Calculated properties

Within DD-PBE0 on HSE06 geometries, Fe incorporated on the Sn sublattice (Fe_Sn) in rutile SnO2 (P42/mnm) (charge 0, spin 2, about D2h symmetry, nucleus: Sn with 6 O at 2.04 to 2.08 Å, 3.7 Å from the atom with the most spin, mean of 4 alike) (remark: the isotropic part lacks core polarization) is found to have an isotropic component of the tin-119 hyperfine tensor of -8.73 MHz and an anisotropic part (A∥ − a)/2 of the ¹¹⁹Sn hyperfine interaction of -1.49 MHz.